Simulation summary

* In18As15S4 (space group R3): r2SCAN+rVV10 formation energy per atom -0.41 eV atom⁻¹
* Cs2AgSb (space group Cmcm, No. 63): DFT (r2SCAN) density 4.84 g/cm^3, energy above the convex hull of competing phases -22 meV/atom, cohesive energy of the solid 2.20 eV atom⁻¹
* CrAu7Bi (space group C2/m, No. 12): DFT (r2SCAN) (remark: the magnetic order is undecided) max. atomic moment 3.80 μB, energetic preference for ferromagnetism over the lowest-lying alternative ordering -56 meV per magnetic atom
* Cr2CoGa (space group P4/mmm, No. 123): DFT (r2SCAN) density 7.78 g/cm^3, energy above the convex hull of competing phases 22 meV/atom, cohesive energy of the solid 3.71 eV atom⁻¹, total DOS at the Fermi energy 0.19 per eV per atom